First-principles data

Task: estimate the HSE06 result for substitutional mercury (Hg_C) in diamond (carbon) (charge 0, spin 1, about C2v symmetry, nucleus: C with 4 C at 1.53 to 1.58 Å, 3.8 Å from the atom with the most spin, mean of 2 alike).
Answer: ¹³C hyperfine A-tensor eigenvalue closest to zero 5.52 MHz, ¹³C hyperfine tensor eigenvalue with the second-largest absolute value 5.66 MHz, ¹³C hyperfine tensor eigenvalue with the largest absolute value 7.32 MHz and core contribution to A_iso(¹³C) -0.34 MHz